DFT results

Compound & Symmetry & Theory & Result \\
\hline
Bi$_{2}$Pd$_{3}$Se$_{6}$ & No. 217 & HSE & computed least direct gap 1.65 eV; density 4.66 g/cm³ \\
K$_{2}$LaMoO$_{5}$ & No. 62 & r²SCAN & volume 16 Å³ per atom \\
YMnGa & P-62m & r²SCAN & shear modulus 53 GPa; Young's modulus 127 GPa \\
Na$_{3}$Li$_{2}$Cu$_{3}$Ti$_{4}$O$_{12}$ & No. 12 & r2SCAN+U & formation energy -2.4 eV per atom \\
AlCrV$_{2}$O$_{8}$ & No. 12 & r2SCAN+U & volume 11 Å³ per atom \\
Fe4RuSi5 & Pmma & GGA-PBEsol & volume 11 Å³ per atom \\
Ag1 Al1 Be3 O5 & P-3m1, No. 164 & r²SCAN & magnetic moment 0.0 μB per atom \\
Co2GaGe2 & P-3m1 & r²SCAN & computed band gap 0.0 eV \\